DFT results

ZnSb₂(001) surface (P2₁/c, No. 14), slab thickness = 8.6 Å by BEEF-vdW → electron affinity 4.08 eV
Sc₅N₄ (R3̄m, No. 166) by DFT-LDA (remark: doubtful: it includes the strain energy of another functional's geometry) → heat of formation -2.08 eV/atom
In₃As₂Sb (Pmm2, No. 25), neutral antisite Sb on the In sublattice (site 3 of 4), 24-atom supercell by HSE06 hybrid DFT → calculated occupied-unoccupied gap 0.000 eV
Ba₂AuO₂I (R3̄m, No. 166), neutral vacant Au site, relative to the pure elements, supercell of 24 atoms by DFT-LDA (remark: doubtful: it includes the strain energy of another functional's geometry) → defect formation energy 1.98 eV
GeSiCSn (Cm, No. 8), Al at the Ge position (site 1 of 3), 1-in-6 replacement by HSE06 hybrid DFT → electronic DOS in a window of about ±0.4 eV centered on the Fermi energy 0.079 states/eV per atom
SrSbAsO6 (P312), neutral O interstitial, 27-atom cell, from the pure elements by optB86b-vdW (remark: doubtful: it includes the strain energy of another functional's geometry) → defect formation energy 1.39 eV
MoCoNi₂ (I4/mmm, No. 139) by WC (remark: doubtful: it includes the strain energy of another functional's geometry) → heat of formation -0.05 eV/atom
RaWF6 (R-3m), (11-20) surface, 11.4 Å film by HSE06 hybrid DFT → ionization potential (IP) 4.68 eV
YPtGa₄ (Cmcm, No. 63) by HSE06 hybrid DFT → electronic DOS in a window of about ±0.4 eV centered on the Fermi energy 0.225 states/eV per atom
Pd₂B (Pnnm, No. 58) by BEEF-vdW → electronic DOS in a window of about ±0.4 eV centered on the Fermi energy 0.282 states/eV per atom
Au₆Ag₅Ge(010) surface (C2/m, No. 12), slab thickness = 4.3 Å by HSE06 hybrid DFT → electronic DOS in a window of about ±0.2 eV centered on the Fermi energy 0.309 states/eV per atom
CuGaSnSe4 (I-4), Zn substituting for Ga, 1 in 5 by r²SCAN+D3(BJ)-ATM → calculated widest gap in the density of states around EF 0.839 eV, calculated occupied-unoccupied gap 0.000 eV [lab value: undoped CuGaSnSe4 (tetragonal): band gap 1.42 eV]
Sr2Ag (I4/mcm), (101) surface, 15.8 Å film by r2SCAN meta-GGA → mean nearest-neighbour distance 3.205 Å, separation of the film's two opposite outermost atomic planes 14.19 Å, smallest interatomic separation 2.975 Å
Sr₂AgGe₂ (C2/m, No. 12) by r²SCAN+D3(BJ) → heat of formation -0.60 eV/atom
HfZr₅NbN₇ (R3m, No. 160), neutral vacant Zr site (site 2 of 5), relative to the pure elements, supercell of 42 atoms by HSE06 hybrid DFT (remark: doubtful: it includes the strain energy of another functional's geometry) → defect formation energy 2.61 eV
ZrNb₃V₈ (P3m1, No. 156), neutral antisite Nb on the vanadium sublattice (site 1 of 4), relative to the pure elements, supercell of 36 atoms by PET-OMat-S (machine-learned potential) → defect formation energy 0.29 eV
LaYO3 (P-6m2) by r2SCAN meta-GGA → average volume per atom 20.6 Å³/atom
In₆Al₃GaP₄As₆ (Pm, No. 6) by DFT (PBEsol) → average volume per atom 24.9 Å³/atom
SrCuGe (P63/mmc) by DFT-LDA (remark: doubtful: it includes the strain energy of another functional's geometry) → heat of formation -0.42 eV/atom
Nb₂MoGa₂(101) surface (P4/mbm, No. 127), slab thickness = 10.9 Å by optB88-vdW → electronic DOS in a window of about ±0.2 eV centered on the Fermi energy 0.609 states/eV per atom
Au₂Ag₇ (P6̄2m, No. 189) by r2SCAN meta-GGA → electronic DOS in a window of about ±0.4 eV centered on the Fermi energy 0.259 states/eV per atom
Zr₂WGe₂(100) surface (P4/mbm, No. 127), slab thickness = 13.6 Å by DFT (PBEsol) → calculated band gap 0.00 eV
MgCd5STe5 (P3m1), neutral Cd vacancy (site 2 of 5), 36-atom cell by r²SCAN+D3(BJ)-ATM (remark: doubtful) → cell spin magnetic moment 0.222 μ_B, largest local spin magnetic moment μ_spin 0.046 μ_B
Mo3SnS6Se2 (P3m1) by rVV10 → electronic DOS in a window of about ±0.4 eV centered on the Fermi energy 0.091 states/eV per atom
CrAu₆In (P4/mmm, No. 123) by r²SCAN+rVV10 (remark: not the ground state) → electronic DOS in a window of about ±0.4 eV centered on the Fermi energy 0.369 states/eV per atom, spin polarization P close to the Fermi level 6.20 %, largest local spin magnetic moment μ_spin 3.976 μ_B
VPd₆Cu₅(010) surface (Cmmm, No. 65), slab thickness = 17.5 Å by PET-OMat-S (machine-learned potential) → surface energy γ 1.48 J m-2
Sr₅Se₄Te(001) surface (I4/m, No. 87), slab thickness = 9.4 Å by HSE06 hybrid DFT → calculated minimum direct band gap 3.065 eV
Cd₂Cu₃Si (P6₃/mmc, No. 194) by r2SCAN meta-GGA → heat of formation -0.01 eV/atom
MgCd₃Se₄ (P4̄3m, No. 215), As at the Se position, 1-in-16 replacement by r²SCAN-L (remark: doubtful: it includes the strain energy of another functional's geometry) → substitution energy E_sub 2.39 eV
TiW₅Al₂ (P4̄m2, No. 115) by r2SCAN meta-GGA → a-axis lattice constant 5.005 Å, lattice parameter c 4.922 Å, theoretical density 13.75 g cm⁻³, mean nearest-neighbour distance 2.553 Å, Al–neighbour distance averaged over the 12 closest atoms 2.783 Å
CsRb2Ag3BiSb (R3m) by SCAN+rVV10 → CBM effective mass 0.30 m_0
Si₂Se (Cmcm, No. 63), 2D form, 1 ML by PET-MAD-S 1.6 (machine-learned potential) (remark: doubtful: it includes the strain energy of another functional's geometry) → heat of formation -0.19 eV/atom